Simulation summary

According to PBEsol+SOC, orthorhombic Ni₂P₂Sm (space group Fmmm) (+3% biaxial strain in the (001) plane) has a calculated Eg of 0.0 eV.
According to vdW-DF-cx, rhombohedral SbSc₃Se₂Te₄ (space group R3m) (remark: doubtful: the gap is so narrow that the bands may be inverted) has an electron effective mass of 0.77 m_e.
At the optB88-vdW level, trigonal GeMoSi (space group P3₂12) (at 9 GPa) shows a volume of 14 A^3/atom.
According to r2SCAN+rVV10, trigonal Bi₄GeSTe₆ (space group P-3m1) has a volume of 32 A^3/atom.
According to r2SCAN+D4, rhombohedral Au₃BaSi (space group R3m) has a DOS within ~0.2 eV of EF of 0.296 states/eV per atom.
According to HISS, tetragonal ordered Mg₀.₂₅Hg₀.₂₅Zn₀.₅S (space group P-4m2) has a calculated Eg of 2.9 eV.
According to vdW-DF-cx, Y2ZnIn (space group P4/mmm) (+2.4% uniaxial strain along [001]) has a lowest Γ-point phonon frequency excluding acoustic modes (imaginary reported as negative) of 99.59 cm-1.
According to HISS, orthorhombic C₂CuN₃ (space group Cmcm) (+2% biaxial strain in the (010) plane, other dimensions held) has a calculated Eg of 4.4 eV.